Simulation summary

Compound  Case  Method  Remark  Vertical level above valence band of bixbyite In2O3 (charge +1 to 0) [eV]  Relaxation energy after the vertical transition (charge +1 to 0) [eV]  Vertical level above valence band of bixbyite In2O3 (charge 0 to +1) [eV]  Relaxation energy after the vertical transition (charge 0 to +1) [eV]  Mass-weighted displacement ΔQ between the charge states (+1/0) [amu^½ Å]
O vacancy near the a-Al2O3/c-In2O3(001) (bixbyite) interface  site 2.5 Å deep in the bixbyite In2O3 layer from interface 2, bound to 4 In atoms  HSE  one site in one model; one charge is only metastable; this method missed its lab check  3.27  0.47  1.93  0.87  4.3